According to GGA-PBEsol, Sn<sub>2</sub>STe (P4/mmm, no. 123) (at p = 0.5 GPa) has a minimum optical phonon frequency ω<sub>min</sub> at the Γ point (imaginary modes negative) of -98.16 cm^-1. According to DFT-LDA, InAlAsBi (R3m, no. 160) (in the InAlAsSb lattice) has a minimum optical phonon frequency ω<sub>min</sub> at the Γ point (imaginary modes negative) of 35.05 cm^-1. According to rev-vdW-DF2, CdI2-type NiTe<sub>2</sub> has a minimum optical phonon frequency ω<sub>min</sub> at the Γ point (imaginary modes negative) of 79.75 cm^-1. According to r²SCAN, In<sub>3</sub>GaTe<sub>4</sub> (Cmmm, no. 65) has a minimum optical phonon frequency ω<sub>min</sub> at the Γ point (imaginary modes negative) of 37.94 cm^-1. At the Stillinger-Weber (force field) level, Hg5S4Te (I-4m2) shows a minimum optical phonon frequency ω<sub>min</sub> at the Γ point (imaginary modes negative) of 36.96 cm^-1. At the SevenNet-0 (machine-learned potential) level, Hf<sub>5</sub>AlSiC<sub>3</sub> (R3m, no. 160) shows a minimum optical phonon frequency ω<sub>min</sub> at the Γ point (imaginary modes negative) of 41.23 cm^-1. According to GGA-PBE, BaSrPbSnO<sub>6</sub> (P3m1, no. 156) has a minimum optical phonon frequency ω<sub>min</sub> at the Γ point (imaginary modes negative) of -127.9 cm^-1. At the r²SCAN level, inverse Heusler Mn<sub>2</sub>CoAl (remark: doubtful) shows a minimum optical phonon frequency ω<sub>min</sub> at the Γ point (imaginary modes negative) of 169.4 cm^-1. According to GGA-PBE, a 2D sheet of MoSeTe (uniaxial Δa/a<sub>0</sub> = +1.5%, with a the shortest lattice vector) has a minimum optical phonon frequency ω<sub>min</sub> at the Γ point (imaginary modes negative) of 132.6 cm^-1. At the GGA-PBEsol level, Al<sub>2</sub>NP (R3m, no. 160) shows a minimum optical phonon frequency ω<sub>min</sub> at the Γ point (imaginary modes negative) of 147.6 cm^-1. According to PET-OMat-S (machine-learned potential), ErHfC<sub>4</sub> (Pmmm, no. 47) has a minimum optical phonon frequency ω<sub>min</sub> at the Γ point (imaginary modes negative) of -132.2 cm^-1. According to MACE-MPA-0 (machine-learned potential), HfTaNbC<sub>3</sub> (P3m1, no. 156) has a minimum optical phonon frequency ω<sub>min</sub> at the Γ point (imaginary modes negative) of 104.7 cm^-1. At the PET-OMat-S (machine-learned potential) level, Pd<sub>2</sub>Ni<sub>2</sub>GeSi (P-6m2, no. 187) shows a minimum optical phonon frequency ω<sub>min</sub> at the Γ point (imaginary modes negative) of 53.09 cm^-1. According to EAM (force field), W<sub>3</sub>Ta<sub>5</sub> (P2/m, no. 10) has a minimum optical phonon frequency ω<sub>min</sub> at the Γ point (imaginary modes negative) of 88.47 cm^-1. According to PET-OMAD-S (machine-learned potential), Sc<sub>4</sub>AlN<sub>5</sub> (I4/mmm, no. 139) has a minimum optical phonon frequency ω<sub>min</sub> at the Γ point (imaginary modes negative) of 82.60 cm^-1. According to MACE-MPA-0 (machine-learned potential), AlGaCO (R3m, no. 160) (at p = 10 GPa) has a minimum optical phonon frequency ω<sub>min</sub> at the Γ point (imaginary modes negative) of 127.5 cm^-1.